First-principles data

[r2SCAN] AgHg2AlSe4 (space group I-42m): G-modulus = 16 GPa, modulus of elasticity = 42 GPa
[band alignment in G0W0 (on r2SCAN's bands)] (100)-oriented ordered MgTe0.75Se0.25 surface (space group P-4m2): E_vac − E_VBM at the G0W0 level = 7.27 eV, E_vac − E_CBM (G_0W_0) = 3.32 eV
[r2SCAN] AcBi3S6 (space group P21/m): E_form = -1.0 eV atom⁻¹
[r2SCAN+rVV10] Ca16Bi31ScO64 (space group Cm): magnetic moment = 0.0 μB/atom